DFT results

| compound | space group | case | functional | remark | result |
|---|---|---|---|---|---|
| Nb₂SnC MAX phase | - | - | r2SCAN + Boltzmann transport | this method missed its lab check | a-axis electron mean free path at 295 K, ρλ/ρph 6.95 nm; c-axis electron mean free path at 295 K, ρλ/ρph 5.97 nm; electron mean free path along [100], weighted by contribution to the current, at 295 K 7.33 nm; λe along c (current-weighted, T = 295 K) 6.51 nm |
| V2B3 | Cmcm | - | r2SCAN + Boltzmann transport | this method missed its lab check | a-axis electron mean free path at 295 K, ρλ/ρph 8.12 nm; phonon-limited electron mean free path at 295 K along the b axis, calculated as ρλ divided by the phonon-limited resistivity 7.87 nm; c-axis electron mean free path at 295 K, ρλ/ρph 7.74 nm; electron mean free path along [100], weighted by contribution to the current, at 295 K 9.04 nm; electron mean free path along [010], weighted by contribution to the current, at 295 K 8.71 nm; λe along c (current-weighted, T = 295 K) 8.73 nm |
| antifluorite Rh₂P | - | - | r2SCAN + Boltzmann transport | this method missed its lab check | phonon-limited electron mean free path at 295 K, calculated as ρλ divided by the phonon-limited resistivity 24.8 nm; λe (current-weighted, T = 295 K) 25.3 nm |
| Al5 W1 | P6₃22, no. 182 | - | PBEsol + Boltzmann transport | the same calculation in r2SCAN missed its lab check | a-axis electron mean free path at 295 K, ρλ/ρph 22.9 nm; c-axis electron mean free path at 295 K, ρλ/ρph 20.0 nm; electron mean free path along [100], weighted by contribution to the current, at 295 K 23.5 nm; λe along c (current-weighted, T = 295 K) 22.3 nm |
| Nb | - | - | PBEsol + Boltzmann transport | the mean free path is too short for Boltzmann transport to be reliable | phonon-limited electron mean free path at 295 K, calculated as ρλ divided by the phonon-limited resistivity 2.42 nm; λe (current-weighted, T = 295 K) 2.82 nm |
| CsCl-type RuSi | - | - | RPBE + Boltzmann transport | the same calculation in r2SCAN missed its lab check | phonon-limited electron mean free path at 295 K, calculated as ρλ divided by the phonon-limited resistivity 35.4 nm; λe (current-weighted, T = 295 K) 39.3 nm |
| CsCl-type ScAg | - | - | RPBE + Boltzmann transport | the same calculation in r2SCAN missed its lab check | phonon-limited electron mean free path at 295 K, calculated as ρλ divided by the phonon-limited resistivity 5.84 nm; λe (current-weighted, T = 295 K) 6.07 nm |
| B3 Nb2 | Cmcm, no. 63 | - | r2SCAN+SOC + Boltzmann transport | the same calculation in r2SCAN missed its lab check | a-axis electron mean free path at 295 K, ρλ/ρph 9.04 nm; phonon-limited electron mean free path at 295 K along the b axis, calculated as ρλ divided by the phonon-limited resistivity 8.77 nm; c-axis electron mean free path at 295 K, ρλ/ρph 9.65 nm; electron mean free path along [100], weighted by contribution to the current, at 295 K 10.0 nm; electron mean free path along [010], weighted by contribution to the current, at 295 K 9.57 nm; λe along c (current-weighted, T = 295 K) 10.5 nm |
| Heusler Cu₂HfAl | Fm-3m, no. 225 | - | RPBE + Boltzmann transport | the same calculation in r2SCAN missed its lab check | phonon-limited electron mean free path at 295 K, calculated as ρλ divided by the phonon-limited resistivity 8.95 nm; λe (current-weighted, T = 295 K) 9.07 nm |
| Ca1 Pt5 | P6/mmm, no. 191 | - | RPBE + Boltzmann transport | the same calculation in r2SCAN missed its lab check | a-axis electron mean free path at 295 K, ρλ/ρph 6.55 nm; c-axis electron mean free path at 295 K, ρλ/ρph 5.88 nm; electron mean free path along [100], weighted by contribution to the current, at 295 K 7.30 nm; λe along c (current-weighted, T = 295 K) 6.56 nm |
| CsCl-type PdIn | - | - | r2SCAN + Boltzmann transport | this method missed its lab check | phonon-limited electron mean free path at 295 K, calculated as ρλ divided by the phonon-limited resistivity 8.86 nm; λe (current-weighted, T = 295 K) 9.93 nm |
| hcp Ca | - | - | RPBE + Boltzmann transport | - | a-axis electron mean free path at 295 K, ρλ/ρph 24.6 nm; c-axis electron mean free path at 295 K, ρλ/ρph 22.5 nm; electron mean free path along [100], weighted by contribution to the current, at 295 K 32.9 nm; λe along c (current-weighted, T = 295 K) 27.1 nm |
| L10 PdCd | - | - | r2SCAN+SOC + Boltzmann transport | the same calculation in r2SCAN missed its lab check | a-axis electron mean free path at 295 K, ρλ/ρph 33.4 nm; c-axis electron mean free path at 295 K, ρλ/ρph 37.7 nm; electron mean free path along [100], weighted by contribution to the current, at 295 K 36.5 nm; λe along c (current-weighted, T = 295 K) 39.0 nm |
| Cu3Au-type VIr₃ | - | - | RPBE + Boltzmann transport | the same calculation in r2SCAN missed its lab check | phonon-limited electron mean free path at 295 K, calculated as ρλ divided by the phonon-limited resistivity 8.54 nm; λe (current-weighted, T = 295 K) 10.1 nm |
| FeB-type HfSi | Pnma, no. 62 | - | r2SCAN + Boltzmann transport | this method missed its lab check | a-axis electron mean free path at 295 K, ρλ/ρph 17.7 nm; phonon-limited electron mean free path at 295 K along the b axis, calculated as ρλ divided by the phonon-limited resistivity 17.3 nm; c-axis electron mean free path at 295 K, ρλ/ρph 18.5 nm; electron mean free path along [100], weighted by contribution to the current, at 295 K 18.7 nm; electron mean free path along [010], weighted by contribution to the current, at 295 K 18.4 nm; λe along c (current-weighted, T = 295 K) 19.5 nm |
| 9R Li | R-3m, no. 166 | - | r2SCAN + Boltzmann transport | - | a-axis electron mean free path at 295 K, ρλ/ρph 10.6 nm; c-axis electron mean free path at 295 K, ρλ/ρph 11.0 nm; electron mean free path along [100], weighted by contribution to the current, at 295 K 11.3 nm; λe along c (current-weighted, T = 295 K) 11.7 nm |
| C54 TiGe₂ | Fddd, no. 70 | with a the shortest axis and c the longest | RPBE + Boltzmann transport | the same calculation in r2SCAN missed its lab check | a-axis electron mean free path at 295 K, ρλ/ρph 8.74 nm; phonon-limited electron mean free path at 295 K along the b axis, calculated as ρλ divided by the phonon-limited resistivity 8.53 nm; c-axis electron mean free path at 295 K, ρλ/ρph 10.1 nm; electron mean free path along [100], weighted by contribution to the current, at 295 K 9.55 nm; electron mean free path along [010], weighted by contribution to the current, at 295 K 9.48 nm; λe along c (current-weighted, T = 295 K) 11.1 nm |
| RhBe | Pm-3m | - | PBEsol + Boltzmann transport | the same calculation in r2SCAN missed its lab check | phonon-limited electron mean free path at 295 K, calculated as ρλ divided by the phonon-limited resistivity 8.80 nm; λe (current-weighted, T = 295 K) 9.55 nm |
| YRh2Si2 | I4/mmm | - | PBEsol + Boltzmann transport | the same calculation in r2SCAN missed its lab check | a-axis electron mean free path at 295 K, ρλ/ρph 8.13 nm; c-axis electron mean free path at 295 K, ρλ/ρph 10.2 nm; electron mean free path along [100], weighted by contribution to the current, at 295 K 10.0 nm; λe along c (current-weighted, T = 295 K) 11.0 nm |
| γ-CuBe | - | - | RPBE + Boltzmann transport | the same calculation in r2SCAN missed its lab check | phonon-limited electron mean free path at 295 K, calculated as ρλ divided by the phonon-limited resistivity 14.9 nm; λe (current-weighted, T = 295 K) 15.4 nm |
| Ti3SiC2 | P63/mmc | - | PBEsol + Boltzmann transport | the same calculation in r2SCAN missed its lab check | a-axis electron mean free path at 295 K, ρλ/ρph 11.0 nm; c-axis electron mean free path at 295 K, ρλ/ρph 7.81 nm; electron mean free path along [100], weighted by contribution to the current, at 295 K 12.4 nm; λe along c (current-weighted, T = 295 K) 8.84 nm |
| CsCl-type PdCu | - | - | RPBE + Boltzmann transport | the same calculation in r2SCAN missed its lab check | phonon-limited electron mean free path at 295 K, calculated as ρλ divided by the phonon-limited resistivity 22.7 nm; λe (current-weighted, T = 295 K) 30.6 nm |
| AlB2-type MgB₂ | P6/mmm, no. 191 | - | PBEsol + Boltzmann transport | the same calculation in r2SCAN missed its lab check; the phonons aren't converged | a-axis electron mean free path at 295 K, ρλ/ρph 14.6 nm; c-axis electron mean free path at 295 K, ρλ/ρph 19.6 nm; electron mean free path along [100], weighted by contribution to the current, at 295 K 19.3 nm; λe along c (current-weighted, T = 295 K) 21.9 nm |
| MnP-type PdSi | - | - | r2SCAN+SOC + Boltzmann transport | the same calculation in r2SCAN missed its lab check | a-axis electron mean free path at 295 K, ρλ/ρph 8.85 nm; phonon-limited electron mean free path at 295 K along the b axis, calculated as ρλ divided by the phonon-limited resistivity 8.82 nm; c-axis electron mean free path at 295 K, ρλ/ρph 10.0 nm; electron mean free path along [100], weighted by contribution to the current, at 295 K 9.29 nm; electron mean free path along [010], weighted by contribution to the current, at 295 K 9.29 nm; λe along c (current-weighted, T = 295 K) 10.3 nm |